First-principles data

MoPd$_2$(100) (Cmcm), 16.4-Å-thick slab
functional: vdW-DF3-opt1
theoretical band-gap energy: 0.00 eV

V$_2$Mo$_2$Al$_3$ (R-3m)
functional: optB88-vdW
average DOS within approximately ±0.4 eV of the Fermi level: 0.631 states/eV per atom

HfTiGe$_2$O$_8$ (Imm2), neutral Ge monovacancy (site 1 of 2), 24-atom host supercell
functional: r²SCAN+D3(BJ)-ATM
total magnetization of the cell: 1.956 μ_B
largest on-site spin moment: 0.615 μ_B

Nb2W (I4/mmm), (001) surface, 14.6 Å film
functional: DFT-PBEsol
average DOS within approximately ±0.2 eV of the Fermi level: 1.101 states/eV per atom

SnGe$_2$N$_4$ (Fd-3m), neutral N monovacancy, 28-atom host supercell
functional: DFT-r2SCAN
average displacement of first-nearest-neighbor atoms away from the defect site: 0.009 Å
largest atomic shift in the host crystal: 0.263 Å

Rh$_3$Sn (P6$_3$/mmc)
functional: DFT-PBEsol
volume: 14.9 Å³/atom

Ni$_3$Cu$_5$In$_4$(10-10) (P-3m1), 11.1-Å-thick slab
functional: DFT-r2SCAN
average DOS within approximately ±0.2 eV of the Fermi level: 0.486 states/eV per atom

Ca2ZnNAs (P21/m), (100) surface, 6.3 Å film
functional: DFT-PBEsol
theoretical minimum direct band gap: 0.362 eV

Ba$_3$SrO$_3$ (R3m)
functional: DFT-PBEsol
formation enthalpy: -2.20 eV/atom

TiRuAl$_5$ (P4/mmm), Hf on the Ti site, 1/4 substitution
functional: DFT-PBEsol
average DOS within approximately ±0.4 eV of the Fermi level: 0.417 states/eV per atom

LiMnSb (P4/nmm), S on the Sb site, 1/8 substitution
functional: DFT-r2SCAN
remark: doubtful
total magnetization of the cell: 0.000 μ_B
largest on-site spin moment: 4.298 μ_B

Ti$_5$GaSb$_2$(101) (I4/mcm), 11.5-Å-thick slab
functional: N12
average DOS within approximately ±0.2 eV of the Fermi level: 1.197 states/eV per atom

SnPtS$_2$Te$_2$ (Imm2), Bi on the Te site (next to 2 Pt and 1 Sn), 1/8 substitution
functional: r²SCAN+rVV10
average DOS within approximately ±0.4 eV of the Fermi level: 0.242 states/eV per atom

Y$_2$SnC(10-10) (P6$_3$/mmc), 9.3-Å-thick slab
functional: DFT-r2SCAN
theoretical band-gap energy: 0.00 eV

ordered PbSe$_{0.5}$Te$_{0.5}$ (C2/m)
functional: DFT-HSE06
unit-cell edge length a: 7.761 Å
unit-cell parameter b: 13.50 Å
lattice constant c: 7.766 Å
ρ$_{calc}$: 8.063 g/cm^3
mean distance to the closest neighbouring atom: 3.103 Å
interaxial angle β in the conventional cell: 109.4 degrees

AgGeTaO$_5$ (C2/c)
functional: r²SCAN+rVV10
theoretical largest energy gap near the Fermi level: 2.563 eV
theoretical energy gap between occupied and unoccupied states: 2.563 eV